Simulation summary

crystal; system; functional; remark; Bader charge on Hf [e]; sum of the Bader charges of the ligands [e]; distance the Hf atom is displaced outwards [angstrom]; d_min(Hf–surface) [angstrom]; no. of Hf-surface bonds left
m-HfO2(-111) fluorinated to 18.3 F per nm²; top Hf atom (originally bonded to already come out onto the surface, 6.3 Å from its site, and has 6 F) carrying 3 NMe2 (the surface has 3 F fewer), in a rebuilt form of the surface, 1.31 nm² cell; r2SCAN+rVV10; "the surface has many rebuilt forms, and lower ones may exist; the surface is metastable, as it has a lower form"; 2.51; -1.63; 0.10; 2.27; 3
m-HfO2(-111) fluorinated to 18.3 F per nm²; top Hf atom (originally bonded to already come out onto the surface, 6.3 Å from its site, and has 6 F) carrying 2 CH3CN, in a rebuilt form of the surface, 1.31 nm² cell; r2SCAN+rVV10; "the surface has many rebuilt forms, and lower ones may exist; the surface is metastable, as it has a lower form"; 2.87; 0.20; -0.05; 2.14; 3